- H_i near the Al2O3/In0.5Ga0.5As(110) interface, 0.1 Å into the amorphous Al2O3 from interface 2, the lower (110) face of In0.5Ga0.5As against Al2O3, bonded to 1 As at charge +1, bonded to 1 As at charge -1: r2SCAN (remark: one site in one model; one charge is only metastable; the same calculation in HSE06 missed its lab check) transition level above valence band of In0.5Ga0.5As (+1/0) 1.07 eV